Computed values

InGeS3 (space group C2/m), -2% biaxial strain in the (001) plane / r2SCAN+D3(BJ) / mean atomic volume: 22.3 Å³ per atom